At the DFT-r2SCAN level, Mg3PaN4 (magnesium protactinium nitride) in P2/c shows a bulk modulus B of 143 GPa.

At the r2SCAN+rVV10 level, Ag2MgTe2 (silver magnesium telluride) in P-3m1 shows a bulk modulus B of 56 GPa.

According to DFT-r2SCAN, AuCu3-type ScIn3 in Pm-3m has a bulk modulus B of 65 GPa.

According to r2SCAN+rVV10, intermetallic SrInBi in P4/nmm has a bulk modulus B of 25 GPa.

At the DFT-r2SCAN level, intermetallic MgHf2Ni9 in P4/mmm shows a bulk modulus B of 180 GPa.

At the DFT-r2SCAN level, La2WN3 (lanthanum tungsten nitride) in C2/m shows a bulk modulus B of 166 GPa.

According to DFT-r2SCAN, Y3WO7 (yttrium tungsten oxide) in C2221 has a bulk modulus B of 156 GPa.

According to r2SCAN+rVV10, Na15Ba12RhAs16 in P1 has a bulk modulus B of 36 GPa.

According to r2SCAN+U, Co3 Cr4 O24 P6 in P-1 has a bulk modulus B of 145 GPa.

At the r2SCAN+rVV10 level, Pd3S2 (palladium sulfide) in R32 shows a bulk modulus B of 121 GPa.

At the r2SCAN+rVV10 level, Ta3Ge (tantalum germanide) in P42/n shows a bulk modulus B of 218 GPa.

At the DFT-r2SCAN level, intermetallic Ru5Rh3 in Pmm2 shows a bulk modulus B of 317 GPa.